HSE predicts that Ge$_{3}$PbSi$_{3}$Sn [Pm] (+2% biaxial strain in the (001) plane) has a calculated energy band gap of 0.00 eV. In the lab, unstrained As2Cd (I4122) shows a band gap of 1.0 eV (298 K). PBE0 gives As$_{2}$Cd [I4$_{1}$22] (-3% biaxial strain in the (001) plane) a calculated energy band gap of 1.20 eV. PET-MAD-S 1.6 (machine-learned potential) predicts that La6Cu2SiGeSe14 [P3] has an E$_{form}$ of -1.67 eV atom⁻¹. AM05 predicts that Cd$_{2}$MgSn$_{2}$Te$_{5}$ [I$\bar{4}$m2] (remark: doubtful: the gap is so narrow that the bands may be inverted) has a harmonic mean of the directional hole effective masses of 0.570 m₀.